{"compound": "a single Ir adatom on Pt(111) under 3% of biaxial compression", "method": "r²SCAN+rVV10", "nearest-neighbor Pt distance at the saddle point of the minimum-barrier hop [Å]": 2.46, "perpendicular height at the transition state for the most favourable hop, referenced to the clean surface's highest atom [Å]": 1.91, "Bader charge at the saddle point for the most favorable hop [e]": 0.17, "abs(μ_spin) on the adatom (Hirshfeld, easiest-hop saddle) [Bohr magnetons]": 1.56}